Calculated properties

Formula & Space group & Method & Result \\
\hline
hexagonal Mn₆HfGe₆ & P6/mmm, hexagonal & DFT-r2SCAN & elastic constant (C11) 299 GPa; elastic constant (C12) 68.7 GPa; elastic constant (C13) 62.6 GPa; elastic constant (C33) 338 GPa; elastic constant (C44) 81.0 GPa \\
monoclinic AuPd₂Mg₈ & C2/m, monoclinic & DFT-r2SCAN & elastic constant (C44) 37.6 GPa; elastic constant (C55) 15.5 GPa; elastic constant (C66) 28.9 GPa; elastic constant (C15) -7.0 GPa; elastic constant (C25) -1.7 GPa; elastic constant (C35) 2.8 GPa \\
orthorhombic Pt₃Ge₂ & Pnma, orthorhombic & DFT-r2SCAN & elastic constant (C11) 264 GPa; elastic constant (C12) 182 GPa; elastic constant (C13) 135 GPa; elastic constant (C22) 314 GPa; elastic constant (C23) 148 GPa; elastic constant (C33) 213 GPa \\
TiV3O8 & P1 & r2SCAN+U & elastic constant (C45) 1.7 GPa; elastic constant (C46) 5.6 GPa; elastic constant (C56) -4.5 GPa \\
monoclinic Y₄Ca₃S₈ & C2/m, monoclinic & DFT-r2SCAN & elastic constant (C44) 34.1 GPa; elastic constant (C55) 36.4 GPa; elastic constant (C66) 36.6 GPa; elastic constant (C15) -2.8 GPa; elastic constant (C25) 0.5 GPa; elastic constant (C35) -2.4 GPa \\
Mn2Zn6Ge & C2/m & DFT-r2SCAN & elastic constant (C44) 55.0 GPa; elastic constant (C55) 54.8 GPa; elastic constant (C66) 51.9 GPa; elastic constant (C15) 1.3 GPa; elastic constant (C25) -0.6 GPa; elastic constant (C35) 2.5 GPa \\
orthorhombic C₄H₂₄B₂MgN₄ & P2₁2₁2, orthorhombic & r2SCAN+rVV10 & elastic constant (C44) 4.9 GPa; elastic constant (C55) 8.2 GPa; elastic constant (C66) 5.8 GPa \\
V2Rh3Zn & P4/mmm & DFT-r2SCAN & elastic constant (C11) 383 GPa; elastic constant (C12) 90.6 GPa; elastic constant (C13) 174 GPa; elastic constant (C33) 293 GPa; elastic constant (C44) 117 GPa; elastic constant (C66) 75.0 GPa \\